Computed values

the elementary step SiBr₂N(CH₃)₂* → N(CH₃)₂* + SiBr₂* over Mo/Si-terminated MoSi₂(110) (tetragonal phase) was studied in rev-vdW-DF2 (remark: not checked against measurements), where its ΔE_rxn (species adsorbed separately) equals -0.17 eV. Within r²SCAN on HSE06 geometries, a Na_Mg-Na_Mg pair in rocksalt magnesium oxide (charge 0, spin 1, about D2h symmetry, nucleus: O with 5 Mg at 2.04 to 2.12 Å and 1 Na at 2.19 Å, 3.15 Å from the atom with the most spin, mean of 4 alike) (remark: HSE06, which gave the structure, may spread the hole too far; in a test radical the isotropic part was over 25% off the all-electron value) is found to have a ¹⁷O isotropic hyperfine coupling constant of -3.19 MHz and a ¹⁷O anisotropic hfi parameter (A∥ − a)/2 of -2.96 MHz. Ag_Si in 4H-silicon carbide (4H polytype, charge +1, spin 1, on the hexagonal site of Si, about C1 symmetry, nucleus: Si with 4 C at 1.86 to 1.89 Å, 1.86 Å from the atom with the most spin) was studied in PBEsol on HSE06 geometries (remark: the isotropic part lacks core polarization), where its A_iso(²⁹Si) equals 7.14 MHz and its ²⁹Si anisotropic hyperfine parameter b (with A∥ = a + 2b) equals 0.02 MHz. Within PBEsol on r²SCAN geometries, vacancy-mediated migration of Os in zirconium diboride (P6/mmm) (substitutional on the Zr site, paired with V_Zr) (remark: not checked against measurements; may not be converged with the cell's size) is found to have a vacancy–solute binding energy, positive for attraction of 0.87 eV. Vanadium (V, which isn't a vacancy) on Ga's site in InGaZnO4 (P2/m) (Ga and Zn ordered in rows, charge 0, spin 1, about Cs symmetry, nucleus: In with 6 O at 2.16 to 2.23 Å, 3.64 Å from the atom with the most spin) was studied in HSE06 (remark: the isotropic part lacks core polarization), where its smallest-magnitude principal value of the ¹¹⁵In hyperfine tensor equals 17.9 MHz, its ¹¹⁵In A-tensor principal component (middle in magnitude) equals 18.0 MHz and its largest-magnitude principal value of the ¹¹⁵In hyperfine tensor equals 20.4 MHz. An O atom (bonded to 2 Ga and 2 Zn at 1.89 to 2.18 Å) in amorphous indium gallium zinc oxide with an atomic ratio of In:Ga:Zn = 1:3:6 (melt-quench model no. 6, without defects) was studied in HSE06 on r²SCAN geometries (remark: such values missed their lab check; a learned potential made the glass), where its ¹⁷O C_Q equals -1.79 MHz. Within r²SCAN-D4/SMD//B3LYP-D4, H₃PO₄ attack on a Si(NH₂)₃-N(CH₃)SiH₃ cluster representing SiCN with Si–N bond rupture in aqueous medium (associative pathway, 3 additional explicit waters, etchant concentration 1 mol/L) (remark: this method missed its lab check; probably overstates the barrier, as another protonated group would leave first; ωB97M-V's Si-N barriers are far below those from measured etch rates) is found to have a Gibbs energy of activation at 25 °C taken as the largest increase from the reactants or any preceding minimum on or off the reaction path of 43.4 kJ/mol and a log₁₀(k_TST/s⁻¹) per bond (25 °C, [etchant] = 1 M) of 5.2. Within PBEsol + SOC + Landauer transport, Ta at the Σ5 (310)[001] symmetric tilt grain boundary in fcc Ir (substituting for Ir, 4.28 solute atoms per nm²) (remark: the same calculation in r2SCAN missed its lab check on pure metals' clean boundaries; may not be converged) is found to have a ΔRA relative to the clean boundary of 0.21 fΩ m², a RA product of 1.04 fΩ m², a mean electron reflection probability of 66.9 % and a Landauer G/A of 0.6456 ×10¹⁵ S/m². Within LAK on r²SCAN geometries, Br-doped wurtzite CdSe (P6₃mc) with Br on 2.78% of the Se sites (4.9×10²⁰ cm⁻³) (ordered doping with neutral centers, lattice parameters constrained to undoped r2SCAN+rVV10 values, excluding spin-orbit coupling) (remark: not checked against measurements) is found to have a Fermi-surface band velocity as a fraction of the undoped band's, corrected for folding by the dopant superlattice of 0.99, a spectral weight retained by the unfolded band at E_F of 98 %, a Br-projected weight of the band at E_F of 1.4 % and a fraction of the band on the replaced host atom prior to doping, at the Fermi surface of 1.5 %. Within PBEsol on HSE06 geometries, a Ca_Al-F_O pair in sapphire (aluminum oxide) (charge state -1, total spin 1/2, approximate point group C1) (remark: this charge is never the stable one) is found to have a total spin population on the Al atoms of 0.43 electrons, a total spin population on the Ca atoms of 0.11 electrons, a total spin population on the F atoms of 0.12 electrons and a total spin population on the O atoms of 0.33 electrons. Within LAK on r²SCAN geometries, In-doped Si₃Ge (P-4m2, 3.12% of Ge sites substituted, 3.8×10²⁰ cm⁻³) (periodically doped ordered alloy, neutral impurities, r2SCAN cell parameters from before doping, excluding SOC) (remark: the same calculation in HSE06 missed its lab check) is found to have a m_opt (pristine host, rigid-band model, equal hole density) of 0.340 m_e and an unscreened free-carrier plasma energy from rigid emptying of the undoped host's valence bands to the same hole concentration of 1.24 eV. Within r²SCAN+rVV10, the etch step (*N)2TiF2 + HF(g) → (*N)TiF3 + *NH (HF breaking the Ti-N back bond; once the site has reacted with 1 HF; Ti in place of the reacting Si atom; the site also has a dative bond to *NH2) on (0001)-oriented β-Si₃N₄ covered by NH₂ and NH species at respective areal densities of 6.0 and 6.0 per nm² (lateral cell size: 1.50 nm²) is found to have a zero-point vibrational energy (ZPVE) correction to the pre-reaction adsorption energy of 0.05 eV. the bond-breaking step that turns adsorbed SiF₃N(CH₃)₂ into adsorbed SiF₂N(CH₃)₂ plus fluorine adatom on Si/Ti-terminated Ti₅Si₃(0001) was studied in RPBE//rev-vdW-DF2 (remark: not checked against measurements; the program warned about an electronic state), where its ΔE_rxn (species adsorbed separately) equals -1.37 eV. Within r²SCAN ΔSCF on r²SCAN+rVV10 geometries, a surface Ti atom (bonded to 2 F and 4 O, and to O of the adsorbate; 1.5 Å below the adsorbate-free surface's top heavy atom) beside intact adsorbed HCOOH on fluorinated anatase TiO2(101), with 5.2 terminal F and 5.2 bridging F per nm² (coverage 0.86 per nm²) (remark: its lab check passed, but had no case like this; its calibration, in a metal, may not carry over; functionals disagree widely; less sure for a transition metal in a compound) is found to have a Ti 2p3/2 binding energy (referenced to the vacuum level of the adsorbate-free surface, calibrated to one measured line) of 465.90 eV. An O atom (bonded to 2 In and 1 Ga; 2.78 Å from the defect) at interstitial H (charge +1; as a hydroxyl; nearest metals Zn at 2.4 Å, In at 2.5 Å, Zn at 2.5 Å, Ga at 2.6 Å and Zn at 2.7 Å) in amorphous In-Ga-Zn oxide (In:Ga:Zn = 3:2:1) was studied in r2SCAN (remark: not checked against measurements; a learned potential made the glass; without the cell's charged background, about 0.2 eV higher per unit of positive charge; with the core hole its sign may differ), where its initial-state ΔBE(O 1s) vs. the O mean in the defect-free film equals -0.41 eV and its ΔE_B(O 1s, initial state) with respect to the same site in the defect-free cell equals 0.00 eV. Hf at the Mo(110)/TiN(111) coincidence interface with Ti-terminated TiN (substituting on the most open Mo site, one solute atom per 0.98 nm², matched at 14:13 surface cells, rotated by 0.8°, TiN strained by 0.2% and -2.7%) was studied in r2SCAN (remark: not checked against measurements; an idealized interface, with no sites tried inside the TiN), where its impurity segregation energy with respect to the substitutional position in bulk Mo (negative = attractive) equals 0.19 eV.